Simulation summary

[HSE06 on r2SCAN+rVV10 geometries] Ga on the Al site at the 180° domain boundary on the (21-30) plane in wurtzite AlN, stepped IDB* (a kink each 2½ cells), propagating through movement of those kinks, net defect charge 0, one defect in each 123 Å² of wall (remark: not checked against measurements): E_bind (defect–wall, positive when attractive) = 0.002 eV, absolute energy difference between the two domains = 0.000 eV
[HSE06 on r2SCAN+rVV10 geometries] Sc_Al–Sc_Al complex at the 180° (21-30) DW in wurtzite-phase AlN, an IDB* broken by a kink at every 2.5 cells, which steps forward by shifting these kinks along, carrying one defect of charge 0 on every 82 Å² of wall, placed at (0.333, 0.667, 0) and (-0.667, -0.333, 0) in the cell of the non-polar parent (remark: not checked against measurements): E_bind (defect–wall, positive when attractive) = 0.054 eV, absolute energy difference between the two domains = 0.000 eV
[LDA on r2SCAN+rVV10 geometries] V_O at the 180° (010) domain wall in orthorhombic Pca2_1 Hf0.5Zr0.5O2, tetragonal pattern preserved, polar layers aligned, layered cation ordering along c, charge state 0, defect at (0.25, 0.75, 0.25) in the nonpolar parent cell, 3-fold coordinated O site, one defect per 53 Å² of wall area (remark: not checked against measurements): E_bind (defect–wall, positive when attractive) = 0.053 eV, absolute energy difference between the two domains = 0.007 eV
[r2SCAN+rVV10] substitutional Al on the Hf site with a paired O vacancy at the 180° domain boundary on the (010) plane in polar Pca2₁ Hf0.5Zr0.5O2, DW with tetragonal motif retained and polar layers lined up, [001] layered cation order, net defect charge +1 e, frac. coords (0, 0, 0) and (0.25, -0.25, 0.25) in the nonpolar parent, O site (CN 3), 53 Å² of DW per defect (remark: not checked against measurements; the defect partly reverses its neighbours; the wall slides freely from some places; uncorrected for its images' field, which can attract the wall): E_bind (defect–wall, positive when attractive) = 0.327 eV